formula	symmetry	system	method	remark	substitution energy [eV]
Cd6 S5 Se1	R3, No. 146	indium at the cadmium position (site 1 of 4), 1/12 substitution	optB86b-vdW	doubtful: it includes the strain energy of another functional's geometry	0.9
Al1 In3 N6 Sc2	Pmm2, No. 25	phosphorus at the nitrogen position (site 4 of 6), 1/12 substitution	HSE	-	2.7
Ca3 Ga3 Ni2	P2$_{1}$/m, No. 11	hafnium at the calcium position (9-fold site), 1/12 substitution	PET-OMat-S (machine-learned potential)	-	0.3
ZnTe	P6422	Ir substituting for Zn, 1 in 12	DFT-LDA	doubtful: it includes the strain energy of another functional's geometry	1.8
Co1 In1 Sb1	F$\bar{4}$3m, No. 216	iridium at the cobalt position, 1/8 substitution	AM05	doubtful: it includes the strain energy of another functional's geometry	-0.3
Ta4 W3	R$\bar{3}$m, No. 166	zirconium at the tantalum position (next to 4 Ta and 4 W), 1/16 substitution	SevenNet-0 (machine-learned potential)	-	0.7
As2 La4 Sb1 Te1	P2/m, No. 10	selenium at the tellurium position, 1/4 substitution	GGA-PBEsol	-	-0.7
C1 S1 Sc1 Y1	R3m, No. 160	silicon at the carbon position, 1/13 substitution	r²SCAN	-	1.3
Au1 Ba2 Zn3	Fmmm, No. 69	copper at the gold position, 1/4 substitution	r²SCAN	-	1.5
L12 NbRu$_{3}$	-	silicon at the ruthenium position, 1/24 substitution	r²SCAN	doubtful	-1.3
ZrSn3S4Se4	C2/m	Te substituting for S (next to 2 Sn and 1 Zr), 1 in 8	DFT-LDA	doubtful: it includes the strain energy of another functional's geometry	0.8
Cd1 Mg3 S8 Zn4	P3m1, No. 156	lithium at the magnesium position (site 1 of 3), 1/9 substitution	r²SCAN	-	2.3